Crystal & Symmetry & Method & Result \\
\hline
double perovskite Ba$_{2}$CdO$_{6}$W & - & r2SCAN meta-GGA & ⟨q$_{Bader}$⟩(Ba) 1.62 e; ⟨q$_{Bader}$⟩(Cd) 1.35 e; ⟨q$_{Bader}$⟩(W) 3.12 e; ⟨q$_{Bader}$⟩(O) -1.28 e \\
trigonal Sc$_3$P$_2$Te & No. 164 & r2SCAN meta-GGA & ⟨q$_{Bader}$⟩(Sc) 1.66 e; ⟨q$_{Bader}$⟩(P) -1.86 e; ⟨q$_{Bader}$⟩(Te) -1.26 e \\
AgAl2O2(PO4) & C2/c & r2SCAN meta-GGA & ⟨q$_{Bader}$⟩(Ag) 0.73 e; ⟨q$_{Bader}$⟩(Al) 2.59 e; ⟨q$_{Bader}$⟩(P) 3.91 e; ⟨q$_{Bader}$⟩(O) -1.64 e \\
hexagonal Sm$_3$FeGaS$_7$ & No. 173 & r2SCAN meta-GGA & ⟨q$_{Bader}$⟩(Sm) 1.98 e; ⟨q$_{Bader}$⟩(Fe) 1.07 e; ⟨q$_{Bader}$⟩(Ga) 1.32 e; ⟨q$_{Bader}$⟩(S) -1.19 e \\
orthorhombic HfZrAg$_6$ & No. 25 & r2SCAN meta-GGA & ⟨q$_{Bader}$⟩(Hf) 1.68 e; ⟨q$_{Bader}$⟩(Zr) 1.64 e; ⟨q$_{Bader}$⟩(Ag) -0.55 e \\
orthorhombic Zr$_3$AlN & No. 63 & r2SCAN meta-GGA & ⟨q$_{Bader}$⟩(Zr) 1.17 e; ⟨q$_{Bader}$⟩(Al) -1.55 e; ⟨q$_{Bader}$⟩(N) -1.96 e \\
hexagonal LaFeNi$_4$ & No. 187 & r2SCAN meta-GGA & ⟨q$_{Bader}$⟩(La) 1.41 e; ⟨q$_{Bader}$⟩(Fe) 0.17 e; ⟨q$_{Bader}$⟩(Ni) -0.40 e \\
monoclinic Sr$_8$PdPt$_2$ & No. 12 & r2SCAN meta-GGA & ⟨q$_{Bader}$⟩(Sr) 0.96 e; ⟨q$_{Bader}$⟩(Pd) -2.49 e; ⟨q$_{Bader}$⟩(Pt) -2.62 e \\
triclinic C$_{12}$H$_{10}$Cl$_2$N$_2$O$_2$ & No. 2 & r2SCAN+rVV10 & ⟨q$_{Bader}$⟩(C) 0.31 e; ⟨q$_{Bader}$⟩(H) 0.08 e; ⟨q$_{Bader}$⟩(O) -1.20 e; ⟨q$_{Bader}$⟩(N) -0.82 e; ⟨q$_{Bader}$⟩(Cl) -0.23 e \\
monoclinic Ca$_2$MnN$_3$ & No. 15 & r2SCAN meta-GGA & ⟨q$_{Bader}$⟩(Ca) 1.49 e; ⟨q$_{Bader}$⟩(Mn) 1.52 e; ⟨q$_{Bader}$⟩(N) -1.50 e \\
hexagonal NbRhP & No. 189 & r2SCAN meta-GGA & ⟨q$_{Bader}$⟩(Nb) 1.36 e; ⟨q$_{Bader}$⟩(Rh) -0.52 e; ⟨q$_{Bader}$⟩(P) -0.84 e \\
monoclinic Tl$_2$Hg$_2$ZrI$_6$ & No. 12 & r2SCAN+rVV10 & ⟨q$_{Bader}$⟩(Tl) 0.61 e; ⟨q$_{Bader}$⟩(Hg) -0.01 e; ⟨q$_{Bader}$⟩(Zr) 2.00 e; ⟨q$_{Bader}$⟩(I) -0.53 e \\
monoclinic NaMoSbO$_5$ & No. 14 & r2SCAN meta-GGA & ⟨q$_{Bader}$⟩(Na) 0.90 e; ⟨q$_{Bader}$⟩(Mo) 2.71 e; ⟨q$_{Bader}$⟩(Sb) 2.00 e; ⟨q$_{Bader}$⟩(O) -1.12 e \\
monoclinic RuRh$_2$Pt$_6$ & No. 12 & r2SCAN meta-GGA & ⟨q$_{Bader}$⟩(Ru) 0.54 e; ⟨q$_{Bader}$⟩(Rh) 0.21 e; ⟨q$_{Bader}$⟩(Pt) -0.16 e \\
monoclinic Zr$_3$NiPd$_3$As$_4$ & No. 6 & r2SCAN meta-GGA & ⟨q$_{Bader}$⟩(Zr) 1.67 e; ⟨q$_{Bader}$⟩(Ni) -0.13 e; ⟨q$_{Bader}$⟩(Pd) -0.51 e; ⟨q$_{Bader}$⟩(As) -0.84 e \\
orthorhombic Nb$_{12}$MoAl$_3$ & No. 47 & r2SCAN meta-GGA & ⟨q$_{Bader}$⟩(Nb) 0.16 e; ⟨q$_{Bader}$⟩(Mo) -0.97 e; ⟨q$_{Bader}$⟩(Al) -0.30 e \\